DFT results

Compound & System & Theory & Remark & ΔE‡ relative to the separated reactants [eV] & E$_a$ from the adsorbed state [eV] & Change in transition-state energy on inhibition, inhibited minus uninhibited, most favourable site on each surface [eV] & Adsorbed-product state energy with respect to the isolated reactants [eV] \\
\hline
amorphous SiO$_2$ surface with an OH density of 4.1 nm⁻² & reaction O-H* + Ru(tmm)(CO)3 → O-Ru(CO)3(tmm·H)* (Ru(tmm)(CO)3 = tricarbonyl(trimethylenemethane)ruthenium) at a full inhibitor layer of butyltrihydroxysilane (bound by Si(nBu)(OH)3 + H* → SiC4H11O2* + H2O; 2.8 per nm²), less one molecule per cell,, slab cell with a surface area of 1.45 nm² & r2SCAN+rVV10 & not checked against measurements; one patch of a glass that a learned potential made; the slab has a lower form & 0.33 & 0.99 & 0.16 & -0.68 \\